Simulation summary

- ZnSb₂ (space group P4₃2₁2, no. 96): r2SCAN+rVV10 average Bader charge of Zn 0.31 e, average Bader charge of Sb -0.16 e
- TiFe₂Ni (space group P4/mmm, no. 123): r²SCAN bare conduction-electron plasma energy E_p 4.28 eV, minimum Drude plasma frequency over polarization directions 4.19 eV, lowest plasmon frequency 14.11 eV, solar absorptance of an opaque sample 41 %, visible light transmittance of a 10 nm film 14 %, bandwidth of hyperbolic dispersion 0.00 eV